Computed values

r2SCAN meta-GGA gives CsCl-type IrAl a magnetization M of 0.00 μB/atom.

r2SCAN meta-GGA predicts that V2ReIr [Fm-3m] (no spin) has an E_f of -0.38 eV per atom.

r2SCAN meta-GGA predicts that Mn4Fe2GaGe [P-4m2] has a D_calc of 7.62 g/cc, a cohesive energy of 3.74 eV per atom and a DOS at EF of 0.393 per eV per atom.

r²SCAN+rVV10 gives SrHgSiS4 [I-4] a volume per atom of 23.5 Å3/atom.

DFT (PBE) gives Nb5Pt3B [P63/mcm] a magnetization M of 0.00 μB/atom.

r²SCAN+rVV10 gives LaNd3Ge2S2 [I4/mmm] a D_calc of 6.17 g/cc and a DOS at EF of 0.185 per eV per atom.

r²SCAN+rVV10 predicts that BaCu2As4 [Fddd] has a magnetization M of 0.00 μB/atom.

r²SCAN+U+rVV10 predicts that TiSCl [P1] has a D_calc of 2.96 g/cc.

r2SCAN meta-GGA gives Li2BrCl3 [R-3m] a D_calc of 2.59 g/cc, an energy above the convex hull of competing phases of 31 meV atom⁻¹ and a cohesive energy of 2.77 eV per atom.

r²SCANh gives Cs2SnS3 [C2/m] an E_f of -1.16 eV per atom.

r2SCAN meta-GGA predicts that beta-NiAl has a bulk modulus B of 178 GPa. In experiments on NiAl (Pm-3m), the bulk modulus is 166 GPa.

DFT (PBE) gives CrO2Cl2 [Fdd2] a calculated minimum direct energy gap of 2.41 eV.

r2SCAN meta-GGA predicts that MnCrO3(OH) [Pm] has a D_calc of 4.87 g/cc and a cohesive energy of 4.87 eV per atom.

r²SCAN+rVV10 predicts that InAlSb2 [I-42d] has an E_f of -0.22 eV per atom.

r²SCAN+rVV10 predicts that CsK2Cu2Cl7 [Ccce] has a volume per atom of 25.5 Å3/atom.

HSE06 hybrid DFT gives CsCr2OS2 [Pmma] a bandgap calculated with the HSE06 hybrid functional of 0.82 eV.